Simulation summary

At the DFT (r2SCAN) level, Cu on Ga's site next to N on As's site in zinc-blende GaAs (F-43m) (charge -2, C3v symmetry, local vibrational mode: the highest of 2, 2-fold degenerate) shows a proportion of the vibrational mode's kinetic energy localised on the nitrogen of the defect of 0.93, a mode KE fraction on one Ga at 2.00 Å from defect N (max. of 3 values) of 0.02, a kinetic energy fraction of the mode localized on the 2nd largest contributor of the 3 Ga neighbors at 2.00 Å from the defect N of 0.02 and a 3rd largest fractional contribution to the mode kinetic energy among the 3 Ga neighbors 2.00 Å away from the N of the defect of 0.02.

At the DFT (r2SCAN) level, the (Si_Hf + Sr_Hf) complex in ordered Hf₀.₅Zr₀.₅O₂ (Pc, no. 7) (polar orthorhombic phase, Hf and Zr in alternate (001) planes, charge -2, C1 symmetry, local vibrational mode: the 3rd highest of 3, mainly a stretch of O-Si) (remark: may lie within the host's longitudinal optical band) shows a fractional contribution to the kinetic energy of the mode from one oxygen atom located 1.67 Å from the defect silicon of 0.54, a proportion of the vibrational mode's kinetic energy localised on the silicon of the defect of 0.24, a fractional contribution to the kinetic energy of the mode from one oxygen atom located 1.66 Å from the defect silicon of 0.06 and a fractional contribution to the kinetic energy of the mode from one oxygen atom located 1.71 Å from the defect silicon of 0.03.

At the DFT (r2SCAN) level, the (Al_Si + Cᵢ) complex in 4H-CSi (P6₃mc, no. 186) (4H polytype, charge +3, Cs symmetry, local vibrational mode: the 4th highest of 7 found about its light atoms, mostly of atoms other than the defect's C and Al, in a phonon gap) (remark: further local modes may be missing) shows a mode KE fraction on one C at 1.87 Å from defect Al (higher of 2 values) of 0.26, a mode KE fraction on one C at 1.87 Å from defect Al (lower of 2 values) of 0.25, a mode KE fraction on one Si at 2.48 Å from defect Al (higher of 2 values) of 0.07 and a mode KE fraction on one Si at 2.48 Å from defect Al (lower of 2 values) of 0.07.

According to DFT (r2SCAN), the (F_O + Si_Ge) complex in alpha-quartz GeO₂ (P3₁21, no. 152) (charge +1, C1 symmetry, local vibrational mode: the 8th highest of 9, in a phonon gap) has a mode kinetic energy fraction on the smaller contributor of 2 nearby Ge atoms of 0.03.

At the DFT (r2SCAN) level, the (Li_Al + Hᵢ) complex in wurtzite AlN (charge +1, Cs symmetry, local vibrational mode: the only one, mainly a stretch of N-H) (remark: the ground state's spin is unsure) shows a proportion of the vibrational mode's kinetic energy localised on the hydrogen of the defect of 0.94, a fractional contribution to the kinetic energy of the mode from one nitrogen atom located 1.02 Å from the defect hydrogen of 0.06 and an angle of the mode eigenvector to the crystallographic c axis at the defect's hydrogen atom of 6 deg.

At the DFT (r2SCAN) level, Al on Ga's site next to a vacancy of Ga in wurtzite GaN (P63mc) (charge -2, C1 symmetry, local vibrational mode: the 3rd highest of 5 found about its light atoms, in a phonon gap) shows a fractional contribution to the kinetic energy of the mode from one nitrogen atom located 1.80 Å from the defect aluminum of 0.35, a proportion of the vibrational mode's kinetic energy localised on the aluminum of the defect of 0.27, a fraction of the mode's kinetic energy on a nearby Ga atom (larger contribution of 2 such atoms) of 0.09, a mode kinetic energy fraction on the smaller contributor of 2 nearby Ga atoms of 0.08, a squared amplitude of the normalized mass-weighted eigenvector on a N atom close to the defect of 0.03 and a fractional contribution to the kinetic energy of the mode from one nitrogen atom located 1.91 Å from the defect aluminum of 0.02.

At the DFT (r2SCAN) level, the (P_Si + Fᵢ) complex in zinc blende Si₀.₅Ge₀.₅ (F4̄3m, no. 216) (an ordered alloy, charge 0, Cs symmetry, local vibrational mode: the 2nd highest of 7, mostly of atoms other than the defect's F and P) shows a kinetic energy distribution (KED) fraction for one silicon atom 1.83 Å from the defect's fluorine of 0.31, a squared amplitude of the normalized mass-weighted eigenvector on a Si atom close to the defect of 0.07, a kinetic energy distribution (KED) fraction for one germanium atom 2.46 Å from the defect's phosphorus of 0.06, a fraction of the mode's kinetic energy on a nearby Ge atom (larger contribution of 2 such atoms) of 0.03 and a mode kinetic energy fraction on the smaller contributor of 2 nearby Ge atoms of 0.02.

At the DFT (r2SCAN) level, the (Hf_La + Oᵢ) complex in hexagonal La₂O₃ (charge -1, C3 but nearly C3v symmetry, local vibrational mode: the 2nd highest of 4, mostly of atoms other than the defect's O) (remark: the structure may be metastable in r2SCAN) shows a modal KE fraction (O neighbor, 2.43 Å from defect O) of 0.28, a modal KE fraction (O neighbor, 2.99 Å from defect O) of 0.19, a modal KE fraction (O neighbor, 2.98 Å from defect O) of 0.18, a modal KE fraction (O neighbor, 3.02 Å from defect O) of 0.18 and a proportion of the vibrational mode's kinetic energy localised on the oxygen of the defect of 0.02.

According to DFT (r2SCAN), C on As's site next to interstitial H in cubic BAs (F-43m) (charge -1, C3v symmetry, local vibrational mode: the highest of 7 found about its light atoms, mainly a stretch of B-H) (remark: further local modes may be missing) has a proportion of the vibrational mode's kinetic energy localised on the hydrogen of the defect of 0.91, a kinetic energy distribution (KED) fraction for one boron atom 1.21 Å from the defect's hydrogen of 0.09 and an angle of the mode eigenvector to a ⟨111⟩ axis at the defect's hydrogen atom of 0 deg.

According to DFT (r2SCAN), the (P_Te + P_Te) complex in zinc blende CdTe (F4̄3m, no. 216) (charge +1, C2v symmetry, local vibrational mode: the 2nd highest of 5, shared by the defect's P and P) has a proportion of the vibrational mode's kinetic energy carried by one atom of the defect's phosphorus pair of 0.47, a proportion of the vibrational mode's kinetic energy carried by the other atom of the defect's P pair of 0.47 and a tilt of the oscillation direction away from ⟨110⟩ for one of the two P atoms of the defect complex of 0 deg.

At the DFT (r2SCAN) level, the (N_S + Ta_Mo) complex in molybdenite (MoS₂) (P6₃/mmc, no. 194) (2H polytype, at the measured lattice, charge -1, Cs symmetry, local vibrational mode: the 3rd highest of 3) shows a proportion of the vibrational mode's kinetic energy localised on the nitrogen of the defect of 0.93, a mode KE fraction on one Mo at 2.01 Å from defect N (higher of 2 values) of 0.03, a mode KE fraction on one Mo at 2.01 Å from defect N (lower of 2 values) of 0.02 and an angle of the mode eigenvector to the crystallographic c axis at the defect's nitrogen atom of 89 deg.

According to DFT (r2SCAN), Be on In's site next to O on P's site in zinc-blende InP (F-43m) (charge 0, C3v symmetry, local vibrational mode: the 3rd highest of 8) (remark: less sure, as it changed much with one k-point; may lie within the host's longitudinal optical band) has a proportion of the vibrational mode's kinetic energy localised on the beryllium of the defect of 0.54, a mode KE fraction on one P at 2.17 Å from defect Be (max. of 3 values) of 0.11, a kinetic energy fraction of the mode localized on the 2nd largest contributor of the 3 P neighbors at 2.17 Å from the defect Be of 0.10, a 3rd largest fractional contribution to the mode kinetic energy among the 3 P neighbors 2.17 Å away from the Be of the defect of 0.10 and an angle of the mode eigenvector to a ⟨111⟩ axis at the defect's beryllium atom of 0 deg.

At the DFT (r2SCAN) level, Sn on C's site next to interstitial C in C (Fd-3m) (charge -2, Cs symmetry, local vibrational mode: the 4th highest of 6 found about its light atoms, mostly of atoms other than the defect's C) (remark: the defect has a further local mode, which wasn't calculated) shows a modal kinetic energy fraction (one C at 1.32 Å from the defect C) of 0.46, a mode kinetic energy fraction on the top contributor of 3 nearby C atoms of 0.15, a modal KE fraction (nearby C, 2nd highest value of 3) of 0.14, a modal kinetic energy fraction (one C at 1.38 Å from the defect C) of 0.05 and a modal KE fraction (nearby C, 3rd highest value of 3) of 0.04.

At the DFT (r2SCAN) level, the (N_Ge + Oᵢ) complex in α-Ge (at the measured lattice, charge +1, Cs symmetry, local vibrational mode: the highest of 5, an asymmetric Ge-O-Ge stretch) shows a proportion of the vibrational mode's kinetic energy localised on the oxygen of the defect of 0.91, a kinetic energy distribution (KED) fraction for one germanium atom 1.75 Å from the defect's oxygen of 0.06, a kinetic energy distribution (KED) fraction for one germanium atom 1.81 Å from the defect's oxygen of 0.03 and an angle of the mode eigenvector to a ⟨111⟩ axis at the defect's oxygen atom of 1 deg.